Formula  Symmetry  Theory  Fermi velocity [10⁵ m/s]
Ru4Mg3Th  R-3m  r2SCAN  2.48